DFT results

bilayer of α-In2Se3 (fourfold side down) on α-In2Se3 (fourfold side up) midway between AcBbA BcCaB and AcBbA CaAbC stacking, vertical pressure Pz = 2 GPa, site labels in bottom-up order, uppercase anions | HSE06-D3(BJ) on r2SCAN+rVV10 geometries (remark: not checked against measurements; a layer's own planes slip at some shifts, so it may keep its form only by symmetry; sensitive to the layer spacing, which this method didn't relax) | energy (enthalpy) relative to AcBbA BcCaB stacking: 54.69 meV per unit cell